| formula | space group | functional | total magnetic moment per atom [μB per atom] |
|---|---|---|---|
| LaIrO3 | Pnma | DFT-r2SCAN | 0.00 |